First-principles data

SnSi6Ge7 [Cm], neutral Li interstitial, 42-atom cell | PBEsol | calculated energy gap between occupied and unoccupied states: 0.000 eV